Computed values

the gas-phase ion-pair formation e⁻ + GeH2(iBu) → GeH(iBu)⁺ + H⁻ + e⁻ by r2SCAN-D4//ωB97X-D3(BJ) (remark: not checked against measurements) → thermochemical onset at 0 K 9.54 eV
gas-phase ion-pair formation e⁻ + Ir(acac)(C4H6) → Ir(acac)⁻ + 1,3-C4H6⁺ + e⁻, acac: acetylacetonato, ligand: butadiene by PBE0-D3(BJ)//ωB97X-D3(BJ) (remark: not checked against measurements; a ground state's spin is unsure) → thermochemical onset at 0 K 12.26 eV
the gas-phase dissociative ionization e⁻ + TaOCl2 → TaCl2 + O⁺ + 2 e⁻ by CCSD(T)//ωB97X-D3(BJ) (remark: not checked against measurements; a large triples correction; a ground state's spin is unsure) → thermochemical onset at 0 K 21.64 eV
the gas-phase dissociative electron attachment e⁻ + Zr(NEtMe)3 → Zr(NEtMe)2⁻ + NEtMe by ωB97M-V//ωB97X-D3(BJ) (remark: not checked against measurements) → thermochemical onset at 0 K 3.44 eV
dissociative (e,2e) reaction of gas-phase RhHF2 leading to neutral RhHF and the F⁺ ion by PBE0-D3(BJ)//ωB97X-D3(BJ) (remark: not checked against measurements) → thermochemical onset at 0 K 21.35 eV
gas-phase dissociative ionization e⁻ + HfCl3(Me-amd) → HfCl3⁺ + Me-amd + 2 e⁻, Me-amd: N,N'-dimethylacetamidinato by ωB97M-V//ωB97X-D3(BJ) (remark: not checked against measurements) → thermochemical onset at 0 K 12.98 eV
gas-phase dissociative ionization e⁻ + SiF2(SMe) → SiF(SMe)⁺ + F + 2 e⁻ by r2SCAN-D4//ωB97X-D3(BJ) (remark: not checked against measurements) → thermochemical onset at 0 K 13.61 eV
the gas-phase dissociative ionization e⁻ + APTES → CH3CH2OSi(CH2CH2CH2)(OCH2CH3)2 + NH2⁺ + 2 e⁻, parent molecule: (3-aminopropyl)triethoxysilane by B2GP-PLYP-D3(BJ)//ωB97X-D3(BJ) (remark: not checked against measurements) → thermochemical onset at 0 K 14.62 eV
gas-phase electron-impact dissociative ionization e + WF3Cl2 → WF3Cl⁺ + Cl + 2e by B2GP-PLYP-D3(BJ)//ωB97X-D3(BJ) (remark: not checked against measurements) → thermochemical onset at 0 K 11.92 eV
process e⁻ + CH2=CF → C2HF⁻ + H (DEA, gas phase), parent molecule: 1-fluorovinyl radical by PBE0-D3(BJ)//ωB97X-D3(BJ) (remark: not checked against measurements) → thermochemical onset at 0 K 2.50 eV
gas-phase dissociative electron attachment e⁻ + Ir(acac)(C2H4) → Ir(C2H4) + acac⁻, acac: acetylacetonato by PBE0-D3(BJ)//ωB97X-D3(BJ) (remark: not checked against measurements) → thermochemical onset at 0 K 1.00 eV
reaction WF2(OH)(g) + e⁻ → WF2(g) + OH⁺(g) + 2e⁻ by B2GP-PLYP-D3(BJ)//ωB97X-D3(BJ) (remark: not checked against measurements; a ground state's spin is unsure) → thermochemical onset at 0 K 17.25 eV
gas-phase ion-pair formation e⁻ + InCl2(dmae) → InCl2⁻ + dmae⁺ (rearranged) + e⁻, dmae: 2-dimethylaminoethoxo by B2GP-PLYP-D3(BJ)//ωB97X-D3(BJ) (remark: not checked against measurements) → thermochemical onset at 0 K 5.55 eV
process e⁻ + GeF2(NH2)2 → GeF2(NH2)⁻ + NH2 (DEA, gas phase) by r2SCAN-D4//ωB97X-D3(BJ) (remark: not checked against measurements) → thermochemical onset at 0 K 0.88 eV
gas-phase dissociative electron attachment e⁻ + MoCp(NH2) → Mo(NH2) + Cp⁻ by ωB97M-V//ωB97X-D3(BJ) (remark: not checked against measurements; a structure keeps a stray imaginary mode) → thermochemical onset at 0 K 2.08 eV
gas-phase ion-pair production with cation rearrangement (e⁻ + AcOH → OAc⁺ + H⁻ + e⁻), parent molecule: acetic acid by r2SCAN-D4//ωB97X-D3(BJ) (remark: not checked against measurements) → thermochemical onset at 0 K 11.58 eV
dipolar dissociation (DD) channel e⁻ + MoFCl4 → F⁻ + [MoCl4]⁺ + e⁻ (gas phase) by CCSD(T)//ωB97X-D3(BJ) (remark: not checked against measurements; some of this molecule's thresholds have a large triples correction) → thermochemical onset at 0 K 8.77 eV
reaction RuO2(OH)2(g) + e⁻ → RuO2(OH)(g) + OH⁺(g) + 2e⁻ by B2GP-PLYP-D3(BJ)//ωB97X-D3(BJ) (remark: not checked against measurements) → thermochemical onset at 0 K 15.87 eV
the gas-phase dissociative electron attachment e⁻ + SeCl(OiPr) → Se(OiPr)⁻ + Cl by ωB97M-V//ωB97X-D3(BJ) (remark: not checked against measurements) → thermochemical onset at 0 K 0.82 eV
the gas-phase dissociative ionization e⁻ + AlCl(NCO) → Al(NCO) + Cl⁺ + 2 e⁻ by ωB97M-V//ωB97X-D3(BJ) (remark: not checked against measurements) → thermochemical onset at 0 K 15.89 eV
Cu(OAc)(g) + e⁻ → Cu(g) + OAc⁻(g) by r2SCAN-D4//ωB97X-D3(BJ) (remark: not checked against measurements) → thermochemical onset at 0 K 0.28 eV
the gas-phase ion-pair formation e⁻ + SnMe2Br → SnMeBr⁺ + CH3⁻ + e⁻ by PBE0-D3(BJ)//ωB97X-D3(BJ) (remark: not checked against measurements) → thermochemical onset at 0 K 9.79 eV
gas-phase dissociative ionization e⁻ + Mo(NtBu)2H → Mo(NtBu)H⁺ + NtBu + 2 e⁻ by B2GP-PLYP-D3(BJ)//ωB97X-D3(BJ) (remark: not checked against measurements; the double hybrid and the other functionals disagree; spin-contaminated) → thermochemical onset at 0 K 11.83 eV
gas-phase ion-pair formation e⁻ + Si(nBu)F2 → SiF2⁻ + nBu⁺ (rearranged) + e⁻ by B2GP-PLYP-D3(BJ)//ωB97X-D3(BJ) (remark: not checked against measurements) → thermochemical onset at 0 K 8.44 eV
process e⁻ + AuCl(PF3) → AuCl⁻ + PF3 (DEA, gas phase) by PBE0-D3(BJ)//ωB97X-D3(BJ) (remark: not checked against measurements) → thermochemical onset at 0 K 0.29 eV
gas-phase dissociative electron attachment e⁻ + SnMe2(OH) → SnMe2 + OH⁻ by r2SCAN-D4//ωB97X-D3(BJ) (remark: not checked against measurements) → thermochemical onset at 0 K 1.31 eV
gas-phase dissociative electron attachment e⁻ + WCp(CO)2 → WCp(CO)⁻ + CO by PBE0-D3(BJ)//ωB97X-D3(BJ) (remark: not checked against measurements; a ground state's spin is unsure) → thermochemical onset at 0 K 1.57 eV
gas-phase dissociative ionization e⁻ + MoO2Cl2(NMe3) → MoO2Cl(NMe3)⁺ + Cl + 2 e⁻ by r2SCAN-D4//ωB97X-D3(BJ) (remark: not checked against measurements) → thermochemical onset at 0 K 10.34 eV
gas-phase ion-pair formation e⁻ + SeCl(OMe) → SeCl⁻ + OCH3⁺ (rearranged) + e⁻ by B2GP-PLYP-D3(BJ)//ωB97X-D3(BJ) (remark: not checked against measurements) → thermochemical onset at 0 K 7.12 eV
the gas-phase dissociative electron attachment e⁻ + GeMeBr → GeMe⁻ + Br by r2SCAN-D4//ωB97X-D3(BJ) (remark: not checked against measurements) → thermochemical onset at 0 K 2.68 eV
dissociative (e,2e) reaction of gas-phase IrOCl3 leading to neutral IrOCl2 and the Cl⁺ ion by r2SCAN-D4//ωB97X-D3(BJ) (remark: not checked against measurements) → thermochemical onset at 0 K 15.28 eV
TeO2Cl⁻ formation by electron attachment to gas-phase TeO2Cl2 with loss of a neutral chlorine atom by B2GP-PLYP-D3(BJ)//ωB97X-D3(BJ) (remark: not checked against measurements) → thermochemical onset at 0 K -2.31 eV